Calculated properties

| compound | symmetry | case | method | remark | result |
|---|---|---|---|---|---|
| Ti2Zr (21-31) | P6/mmm, No. 191 | - | LDA | - | surface energy 2.20 J/m² |
| AlGaAg2O4 | P-3m1, No. 164 | neutral O monovacancy (VO) | r2SCAN | - | change of the net moment by a vacancy 0.00 μB |
| pyrochlore Ru2Lu2O7 | - | - | r2SCAN | the magnetic order is undecided | largest atomic moment 1.18 μB; magnetisation 0.00 T |
| zinc-blende InSb | - | S at an interstitial site (S_i) | the study of a defect (r2SCAN, against HSE06's band edges) | - | defect's formation energy in mid-gap, under the growth that favours it 1.44 eV; interstitial's formation energy in mid-gap, from its element 0.45 eV |
| Zr4Co | I4/mmm | - | r2SCAN | - | shear modulus 47 GPa; Young's modulus 123 GPa |
| In2Yb (10-11) | P63/mmc, No. 194 | - | r2SCAN+rVV10 | - | work function 4.08 eV |
| Cu16PbCa7S16 | P-3m1, No. 164 | - | r2SCANh | - | density 4.82 g/cm³; energy above competing phases 9 meV/atom |
| Y2Si3O3N4 | P21, No. 4 | - | r2SCAN+rVV10 | - | bulk modulus 173 GPa |
| ordered Mg0.25Cd0.75S (010) | Pmn21, No. 31 | - | r2SCAN+rVV10 | - | semilocal ionisation energy 6.58 eV; semilocal electron affinity 4.33 eV |
| Ti3MnSe6 | R-3, No. 148 | - | r2SCAN+rVV10 | - | bulk modulus 54 GPa |
| LaYbS3 | Cmcm | (023) surface | r2SCAN+rVV10 | - | surface energy 0.87 J/m² |
| Bi2La3Te | Immm, No. 71 | - | r2SCAN+rVV10 | - | shear modulus 31 GPa; Young's modulus 78 GPa |
| ordered MgSe0.875S0.125 | F-43m, No. 216 | - | HSE06 | - | computed band gap with spin-orbit coupling 3.51 eV |
| Al3ZnSc4 | R-3m, No. 166 | - | r2SCAN | - | net moment 0.00 μB per atom |
| Tl2Hg3S4 | C2/c | - | r2SCAN+rVV10 | - | net moment 0.00 μB per atom |
| AgZnInTe3 | Cm | - | derived from HSE06, and from the study of doping limits (r2SCAN+rVV10, against HSE06's band edges) | - | span between the two doping limits 0.71 eV |